According to rev-vdW-DF2, the surface reaction SiHCl3_ad → SiHCl2_ad + Cl_ad on Si-terminated MoSi2(112) (tetragonal phase) in the presence of 12.1 coadsorbed O per nm² (1.24 nm² cell) (remark: the layer has a lower arrangement that the search missed; the surface itself rearranges; may include a further rebuilding of the surface; the barrier may be too low, as DFT didn't follow the whole path) has a d_TS(Si-Cl), breaking bond of 2.73 Å, an imaginary frequency of the transition state (magnitude, rigid slab) of 58 cm⁻¹, a net Bader charge of the adsorbate at the transition state of -0.50 e and an E_ZPE(TS) − E_ZPE(IS) of -0.06 eV.